Simulation summary

Ge2SiSe4 [P2_1/c, no. 14]
functional: r2SCAN+rVV10
average volume per atom: 25.8 Å^3/atom

ScMnCu4In2 [P4/mmm]
functional: r²SCAN
ΔHf: -0.18 eV/atom

Ru2InP [Pmmn, no. 59]
functional: r²SCAN
average volume per atom: 15.9 Å^3/atom

double perovskite barium manganese tungstate [Fm-3m, no. 225]
functional: r2SCAN+U
electric field gradient (EFG) Vzz at barium nuclei: 0.00 ×10²¹ V/m²
electric field gradient (EFG) Vzz at manganese nuclei: -0.007 ×10²¹ V/m²
EFG asymmetry parameter η at the Mn site: 0.00
Mn quadrupolar coupling magnitude: 0.056 MHz
highest NQR transition frequency for Mn: 0.017 MHz
electric field gradient (EFG) Vzz at tungsten nuclei: -0.036 ×10²¹ V/m²

NdRe4Si2 [Pnnm, no. 58]
functional: r²SCAN
average Bader charge of Nd: 1.58 e
average Bader charge of Re: -0.29 e
average Bader charge of Si: -0.21 e

Rb2Cu2ZrSe4 [C2/m, no. 12]
functional: r2SCAN+rVV10
DOS(EF): 0.059 per eV per atom

GdPdZn [P-62m, no. 189]
functional: r²SCAN
modulus of rigidity (G): 29.1 GPa
Young's modulus: 79.0 GPa
Poisson's ratio σ: 0.36
ρ: 9.17 g/cm^3
inverse volume compressibility: 93.1 GPa
elastic anisotropy index Aᵁ: 0.19

WNi3Pt4 [I4/mmm, no. 139]
functional: r²SCAN
ρλ along the worst axis: 20.2 ×10⁻¹⁶ Ω m²

Hf2ZrPd3 [Cmmm, no. 65]
functional: r²SCAN
magnitude of the Zr spin magnetic moment with spin-orbit coupling: 0.22 μ_B

InSbTe4 [C2/m, no. 12]
functional: HSE06
theoretical VBM–CBM gap: 0.00 eV

C7H13NO8 [P2_1, no. 4]
functional: r2SCAN+rVV10 shifted to the HSE06 gap
n(0): 1.57
ε_inf: 2.45
refractive index at 589 nm: 1.58
zero-frequency electronic birefringence Δn(0): 0.108
refractive-index anisotropy at 589 nm: 0.114
Abbe number: 66

CaRhRuO6 [P-31c, no. 163]
functional: r²SCAN
Rh 4d electron count per atom (filled states): 6.8
occupied Rh 4d band center relative to the valence band maximum: -3.90 eV
Ru 4d electron count per atom (filled states): 5.5
occupied Ru 4d band center relative to the valence band maximum: -4.67 eV
O 2p electron count per atom (filled states): 4.8
occupied O 2p band center relative to the valence band maximum: -3.59 eV

Ba5As2OSe [Cmc21]
functional: r2SCAN+rVV10 shifted to the HSE06 gap
theoretical E_onset − Eg: 0.07 eV
absorption threshold for vertical transitions at α = 10 μm⁻¹: 2.25 eV
direct optical absorption coefficient α at λ = 589 nm: 5.7 per μm
ideal solar cell efficiency η (thickness L = 0.5 μm, direct absorption): 30.3 %

YAu2ZnAl [I-4m2]
functional: r²SCAN
electric field gradient (EFG) Vzz at aluminum nuclei: -1.44 ×10²¹ V/m²
EFG asymmetry parameter η at the Al site: 0.00
Al quadrupolar coupling magnitude: 5.11 MHz
highest NQR transition frequency for Al: 1.53 MHz

K2Li2UTe4 [C2/m, no. 12]
functional: r2SCAN+rVV10
ΔE_hull: 0.0 meV per atom
E_coh: 3.56 eV/atom
ρ: 4.88 g/cm^3
DFT+SOC formation energy: -1.215 eV/atom

YHfIr2 [P4/mmm, no. 123]
functional: r²SCAN
distance between the nearest hafnium and iridium atoms: 2.78 angstrom
distance between the nearest yttrium and iridium atoms: 3.04 angstrom